DFT results

r2SCAN on HSE06 geometries run on 4H-carborundum in P63mc, #186, Fe_i, 4H polytype, charge -1, spin 1/2, about C1 symmetry, nucleus: C with 4 Si at 1.79 to 1.98 Å and 1 Fe at 2.00 Å, 2.0 Å from the atom with the most spin (remark: in a test radical the isotropic part was over 25% off the all-electron value) finished: isotropic HFCC for ¹³C = -2.50 MHz, dipolar ¹³C hyperfine coupling constant T (A∥ = a_iso + 2T) = 3.08 MHz
HSE06 run on C in Fd-3m, interstitial C next to interstitial C, charge -1, spin 1/2, about C1 symmetry, nucleus: C with 4 C at 1.50 to 1.55 Å, 2.54 Å from the atom with the most spin finished: isotropic HFCC for ¹³C = 29.3 MHz, dipolar ¹³C hyperfine coupling constant T (A∥ = a_iso + 2T) = 2.62 MHz, net unpaired spin inside the atomic Voronoi polyhedron = 0.023 electrons, Ns↑ − Ns↓ in the atom's PAW sphere = 0.004 electrons, net p-electron spin within the atom's projector augmented-wave sphere = 0.013 electrons
HSE06 run on α-quartz silicon dioxide, nearest-neighbor C_O–C_Si pair, charge +1, spin 1/2, about C1 symmetry, nucleus: C with 2 O at 1.28 Å and 1 C at 1.45 Å, part of the defect, 1.45 Å from the atom with the most spin finished: isotropic HFCC for ¹³C = -16.6 MHz, dipolar ¹³C hyperfine coupling constant T (A∥ = a_iso + 2T) = 8.39 MHz, net unpaired spin inside the atomic Voronoi polyhedron = 0.097 electrons, Ns↑ − Ns↓ in the atom's PAW sphere = -0.001 electrons, net p-electron spin within the atom's projector augmented-wave sphere = 0.036 electrons
r2SCAN on HSE06 geometries run on diamond cubic elemental silicon, C_i, charge +1, spin 1/2, about C2v symmetry, nucleus: C with 3 Si at 1.77 to 1.85 Å, part of the defect and with the most spin (remark: in a test radical the isotropic part was over 25% off the all-electron value) finished: isotropic HFCC for ¹³C = 100 MHz, dipolar ¹³C hyperfine coupling constant T (A∥ = a_iso + 2T) = 49.5 MHz
PBEsol on HSE06 geometries run on hafnium zirconate (HfZrO4) in Pc, #7, nearest-neighbor C_O–V_O pair, polar orthorhombic phase, Hf and Zr in alternate (001) planes, charge +3, spin 1/2, on the O site with 1 Hf and 2 Zr at a mean 2.11 Å and the O site with 2 Hf and 1 Zr at a mean 2.11 Å, about C1 symmetry, nucleus: C with 1 O at 1.40 Å, 2 Hf at 2.19 to 2.42 Å and 1 Zr at 2.27 Å, part of the defect and with the most spin finished: isotropic HFCC for ¹³C = 48.7 MHz, dipolar ¹³C hyperfine coupling constant T (A∥ = a_iso + 2T) = 57.4 MHz, net unpaired spin inside the atomic Voronoi polyhedron = 0.606 electrons
r2SCAN on HSE06 geometries run on β-Si3N4 in P63/m, C on N's site, charge 0, spin 1/2, on the N site with 3 Si at a mean 1.73 Å, about C3h symmetry, nucleus: C with 3 Si at 1.81 Å, part of the defect and with the most spin (remark: in a test radical the isotropic part was over 25% off the all-electron value) finished: isotropic HFCC for ¹³C = 106 MHz, dipolar ¹³C hyperfine coupling constant T (A∥ = a_iso + 2T) = 66.7 MHz